First-principles data

Calculations on Ba₁₂TiO₈(O₂)₆ (No. 139) with G₀W₀@r²SCAN yield a calculated Eg (G0W0) of 3.60 eV. Calculations on V2W8Mo2O35 (P-1) with G₀W₀@r²SCAN yield a calculated Eg (G0W0) of 2.46 eV. With G₀W₀@r²SCAN, we obtain for CrSn₂O₄(PO₄)₂ (No. 2) a calculated Eg (G0W0) of 5.06 eV. Calculations on Mg₂ScO₂(BO₃) (No. 55) with G₀W₀@r²SCAN yield a calculated Eg (G0W0) of 7.11 eV. Calculations on Ba₂Sr₂O(O₂)₃ (No. 123) with G₀W₀@r²SCAN yield a calculated Eg (G0W0) of 4.23 eV. Calculations on Cs₄Na₃CaSbTe₃ (No. 11) with G₀W₀@r²SCAN yield a calculated Eg (G0W0) of 2.68 eV. Calculations on BeCN₂ (No. 122) with G₀W₀@r²SCAN yield a calculated Eg (G0W0) of 7.26 eV. With G₀W₀@r²SCAN, we obtain for InO(NO₃) (No. 14) a calculated Eg (G0W0) of 4.63 eV.